r²SCAN gives Y3Ni2PdIn3 (P-62m, #189) a total magnetic moment per atom of 0.00 μB per atom.